Simulation summary

Formula & Space group & System & Functional & Result \\
\hline
β-gallium telluride & - & substitutional Rh impurity at the Te site, sublattice concentration 1/16 & rVV10 & density of states within about 0.4 eV of the Fermi energy 0.154 states/eV per atom \\
Nb3Rh & Pm-3n & substitutional Cd impurity at the Rh site, 25% Cd-doped & rMS-RPBEl & density of states within about 0.4 eV of the Fermi energy 0.959 states/eV per atom \\
V2SeS & Pmc21 & - & DFT-PBEsol & density of states within about 0.4 eV of the Fermi energy 0.899 states/eV per atom; energy of mixing ΔE_mix (reference states: VS and VSe, both in space group Pnma) 34.22 meV atom⁻¹ \\
CuRh2O4 & I41/amd & Se substituting for O, 1 in 16 & BEEF-vdW & density of states within about 0.4 eV of the Fermi energy 0.847 states/eV per atom; spin polarization near the Fermi level -16.36 %; net spin magnetic moment per cell 2.709 Bohr magnetons; maximum local spin moment 0.258 Bohr magnetons \\
TaMo2S6 & - & two-dimensional crystal & HISS & density of states within about 0.4 eV of the Fermi energy 0.182 states/eV per atom \\
Ru3IrCu2Al6 & P4/mmm & - & DFT-r2SCAN & density of states within about 0.4 eV of the Fermi energy 0.454 states/eV per atom \\
MgYPt2P2 & P63/mmc & - & r²SCAN+SOC & density of states within about 0.4 eV of the Fermi energy 0.330 states/eV per atom \\
Sr5Cu3 & Fmmm & substitutional Mn impurity at the Cu site (8-fold site), sublattice concentration 1/12 & WC & density of states within about 0.4 eV of the Fermi energy 0.740 states/eV per atom; spin polarization near the Fermi level -9.54 %; net spin magnetic moment per cell 4.094 Bohr magnetons; maximum local spin moment 4.567 Bohr magnetons \\
Ta3Mo5C4N4 & Cm & - & DFT-PBEsol & density of states within about 0.4 eV of the Fermi energy 0.308 states/eV per atom \\
In3AlAsSb3 & P3m1 & substitutional Zn impurity at the Al site, sublattice concentration 1/4 & DFT (LDA) & density of states within about 0.4 eV of the Fermi energy 0.165 states/eV per atom \\
Pt2CoCu4 & C2/m & - & DFT-PBEsol & density of states within about 0.4 eV of the Fermi energy 0.623 states/eV per atom; spin polarization near the Fermi level -40.53 %; maximum local spin moment 1.646 Bohr magnetons \\
BaRh2B2 & I4/mmm & neutral B self-interstitial, calculated in a cell of 25 atoms & BLYP & density of states within about 0.4 eV of the Fermi energy 0.350 states/eV per atom \\
W3Mo2Si10 & I4/mmm & substitutional Sb impurity at the Si site (site 2 of 5), 10% Sb-doped & DFT-r2SCAN & density of states within about 0.4 eV of the Fermi energy 0.201 states/eV per atom \\
Sr9In3O2 & P-3m1 & neutral In-on-Sr antisite defect (12-fold site), calculated in a cell of 28 atoms & DFT-HSE06 & density of states within about 0.4 eV of the Fermi energy 0.636 states/eV per atom \\
1T-HfTe2 & P-3m1 & Sb substituting for Te, 1 in 18 & rVV10 & density of states within about 0.4 eV of the Fermi energy 0.279 states/eV per atom \\
SrAu2ZnSn & I-4m2 & substitutional Al impurity at the Zn site, sublattice concentration 1/5 & vdW-DF2 & density of states within about 0.4 eV of the Fermi energy 0.456 states/eV per atom \\
PdNiSb & F-43m & substitutional Ge impurity at the Sb site, sublattice concentration 1/8 & HISS & density of states within about 0.4 eV of the Fermi energy 0.429 states/eV per atom \\
AuCu2Zn & Pmm2 & substitutional In impurity at the Zn site, sublattice concentration 1/8 & DFT-PBEsol & density of states within about 0.4 eV of the Fermi energy 0.292 states/eV per atom \\
CaPd6Sn6 & C2/m & substitutional In impurity at the Sn site (site 2 of 3), sublattice concentration 1/12 & mBEEF & density of states within about 0.4 eV of the Fermi energy 0.407 states/eV per atom \\
Au3InSbBi & P21/m & neutral Sb vacancy, 24-atom cell & HSE03 & density of states within about 0.4 eV of the Fermi energy 0.379 states/eV per atom \\
VNiPd6 & P4/mmm & - & DFT-PBEsol & density of states within about 0.4 eV of the Fermi energy 1.367 states/eV per atom \\
IrAgCu6 & P4/mmm & neutral Ag vacancy, calculated in a cell of 32 atoms & DFT-HSE06 & density of states within about 0.4 eV of the Fermi energy 0.329 states/eV per atom \\
CuAl7 & P1 & - & PBEsol+D3 & density of states within about 0.4 eV of the Fermi energy 0.355 states/eV per atom \\
Y2ZnAl & P4/mmm & - & DFT-PBEsol & density of states within about 0.4 eV of the Fermi energy 0.658 states/eV per atom \\